{"formula": "cubic AlPd", "sg": "P213", "xc": "HSEsol", "frequency of the lowest Γ-point optical mode (negative values denote imaginary frequencies) [cm⁻¹]": 132.8}
{"formula": "GaAlSTe2", "sg": "Cc", "xc": "PET-OMat-S (machine-learned potential)", "polycrystalline shear modulus in the Voigt-Reuss-Hill approximation [GPa]": 15.60, "Young's modulus E in the Hill approximation [GPa]": 37.64, "ω_max(Γ) of the simulation cell [cm⁻¹]": 447.2, "Voigt-Reuss-Hill Poisson ratio ν_VRH": 0.206, "longitudinal sound velocity v_l (polycrystalline) [km/s]": 3.162, "transverse acoustic velocity v_T in polycrystalline form [km/s]": 1.924}